Calculated properties

SrNiPt2Al2 in Cmmm was studied in GGA-PBE, where its density equals 9.24 g/cm³, its energy above competing phases equals 20 meV/atom, its cohesive energy equals 4.90 eV/atom and its states at Fermi level equals 0.30 per eV per atom.
Within r2SCAN meta-GGA, HfNiSi3 in Cmmm is found to have a density of 7.27 g/cm³, a cohesive energy of 5.54 eV/atom and a states at Fermi level of 0.177 per eV per atom.